Simulation summary

crystal	system	theory	remark	stable charge state at the VBM of amorphous HfO$_{2}$ [e]	q(E$_{F}$ = E$_{CBM}$), a-HfO$_{2}$ [e]
missing O atom with 2 F atoms added, near the boundary of amorphous HfO$_{2}$ on amorphous Al$_{2}$O$_{3}$	depth in a-Al$_{2}$O$_{3}$ = 0.1 Å, relative to interface 1	TASK	one site in one model; shallow levels aren't counted; includes a wider rearrangement of the stack; its depth differs with its charge	2	0.00